Simulation summary

Ca2O4Si (Pbam, no. 55)
functional: r2SCAN
mean electronic relative permittivity: 3.472
long-wavelength refractive index (mean over directions): 1.863
measured: Ca2O4Si (β (larnite), P21/c): refractive index = 1.715 (at 589 nm)

MgO3Sn (Pnma, no. 62)
functional: SOGGA
mean electronic relative permittivity: 4.144
long-wavelength refractive index (mean over directions): 2.036